DFT results

[DFT (PBE)] B2 ScAg, (110)-oriented surface, film 12.0 angstroms in thickness (remark: doubtful: it includes the strain energy of another functional's geometry): surface energy = 1.12 J/m2
[DFT (PBE)] Mg4CdO5 in Immm, (010)-oriented surface, film 8.8 angstroms in thickness: surface energy = 0.69 J/m2
[DFT (PBEsol)] NaCl-type cesium iodide, (001)-oriented surface, film 11.4 angstroms in thickness: surface energy = 0.08 J/m2
[PET-OMat-S (machine-learned potential)] MnVP2 in Pmn21, (100)-oriented surface, film 9.2 angstroms in thickness: surface energy = 1.86 J/m2
[PET-OMAD-S (machine-learned potential)] PdSn4 in Ccce, (110) surface, 5.6 Å film: surface energy = 0.59 J/m2
[DFT (PBEsol)] MgSnS2 in P4/mmm, (110) surface, 11.2 Å film (remark: doubtful: it includes the strain energy of another functional's geometry): surface energy = 0.23 J/m2
[PET-MAD-S 1.6+D3(BJ) (machine-learned potential)] Al5P2As3 in I-4m2, (100)-oriented surface, film 4.0 angstroms in thickness: surface energy = 0.85 J/m2
[DFT (PBE)] W3Mo2 in C2/m, (100)-oriented surface, film 6.5 angstroms in thickness: surface energy = 3.52 J/m2
[revPBE] rock-salt vanadium carbide, (001)-oriented surface, film 10.3 angstroms in thickness (remark: doubtful: it includes the strain energy of another functional's geometry): surface energy = 1.00 J/m2; vs experiment: VC (Fm-3m): mean surface energy 1.35 J/m²
[MEAM (force field)] hcp Li in P63/mmc, (0001) surface, 20.0 Å film: surface energy = 0.37 J/m2
[DFT (PBE)] MnFe2 in Fmmm, (001)-oriented surface, film 11.9 angstroms in thickness (remark: doubtful: it includes the strain energy of another functional's geometry): surface energy = 2.83 J/m2
[DFT (PBE)] yttrium nickel borocarbide (YNi2B2C) in I4/mmm, (100)-oriented surface, film 3.5 angstroms in thickness: surface energy = 2.06 J/m2
[PET-OMat-S+D3(BJ) (machine-learned potential)] γ-yttrium pyrosilicate in P21/c, (010)-oriented surface, film 5.4 angstroms in thickness: surface energy = 1.25 J/m2
[DFT (PBEsol)] MgFe2O3 in I4/mmm, (001)-oriented surface, film 6.4 angstroms in thickness: surface energy = 1.09 J/m2
[PET-MAD-S 1.6 (machine-learned potential)] wurtzite zinc telluride in P63mc, (10-10)-oriented surface, film 3.8 angstroms in thickness: surface energy = 0.27 J/m2; vs experiment: ZnTe (F-43m): surface energy 0.56 J/m² ((110) face, fracture energy, fracture experiments)
[PET-OMat-S (machine-learned potential)] Ta3CN2 in Ama2, (010)-oriented surface, film 9.0 angstroms in thickness: surface energy = 3.00 J/m2
[BLYP] half-Heusler MnPtSb, (110)-oriented surface, film 8.8 angstroms in thickness (remark: doubtful: it includes the strain energy of another functional's geometry): surface energy = 0.70 J/m2
[DFT (PBE)] GeSiO4 in Cmmm, (100)-oriented surface, film 9.2 angstroms in thickness: surface energy = 1.08 J/m2
[PBE+D4] Ga2AsCl in Pmn21, (010)-oriented surface, film 8.4 angstroms in thickness (remark: doubtful: the cell's symmetry or starting geometry may have kept it from a lower structure): surface energy = 0.86 J/m2
[DFT (PBEsol)] CoNiSi4 in R-3m, (11-20)-oriented surface, film 3.8 angstroms in thickness: surface energy = 1.73 J/m2
[DFT (r2SCAN)] wolframite-type nickel tungstate, (001)-oriented surface, film 9.8 angstroms in thickness (remark: doubtful: it includes the strain energy of another functional's geometry): surface energy = 1.38 J/m2
[PBE+D3] InAl2N3 in P3m1, (11-20) surface, 6.5 Å film (remark: doubtful: it includes the strain energy of another functional's geometry): surface energy = 1.90 J/m2
[DFT (PBE)] WVO4 in Cmmm, (100)-oriented surface, film 13.3 angstroms in thickness: surface energy = 0.79 J/m2
[DFT-LDA] tellurium-I, (0001)-oriented surface, film 11.9 angstroms in thickness: surface energy = 0.40 J/m2
[DFT (PBEsol)] Ta2VC3 in I4/mmm, (110)-oriented surface, film 4.4 angstroms in thickness: surface energy = 1.90 J/m2
[DFT (PBE)] Ta3Nb2C5 in Immm, (010)-oriented surface, film 4.4 angstroms in thickness (remark: doubtful: it includes the strain energy of another functional's geometry): surface energy = 1.67 J/m2
[DFT (r2SCAN)] Co2ZrSi2 in I4/mmm, (100)-oriented surface, film 5.6 angstroms in thickness (remark: doubtful: it includes the strain energy of another functional's geometry): surface energy = 2.80 J/m2
[RPBE] Ru2GeSi in P21, (100)-oriented surface, film 19.2 angstroms in thickness (remark: doubtful: it includes the strain energy of another functional's geometry): surface energy = 1.57 J/m2
[DFT (r2SCAN)] LaCu2Si2 in I4/mmm, (100)-oriented surface, film 8.2 angstroms in thickness (remark: doubtful: it includes the strain energy of another functional's geometry): surface energy = 1.54 J/m2
[MACE-MPA-0 (machine-learned potential)] Pb2CGe in R3m, (11-20) surface, 8.2 Å film (remark: doubtful: the cells may differ in a second way, such as a distortion that only some of them made, so their differences needn't come from the stated change): surface energy = -0.01 J/m2
[DFT (PBE)] Ag2PAs2Br in Pmn21, (100)-oriented surface, film 7.4 angstroms in thickness (remark: doubtful: the cells may differ in a second way, such as a distortion that only some of them made, so their differences needn't come from the stated change): surface energy = -0.06 J/m2
[DFT (PBEsol)] Nb2CN in R-3m, (10-10)-oriented surface, film 5.4 angstroms in thickness: surface energy = 2.94 J/m2